Computed values

crystal & method & distance to the nearest Te atom (at the easiest hop's saddle) [Å] & height above the clean surface's outermost atom (at the easiest hop's saddle) [Å] & Bader charge (at the easiest hop's saddle) [e] & magnitude of its Hirshfeld spin moment (at the easiest hop's saddle) [μB] \\
\hline
single Cu adatom on monolayer MoTe$_2$ & r2SCAN+rVV10 & 2.51 & 1.73 & 0.12 & 0.30 \\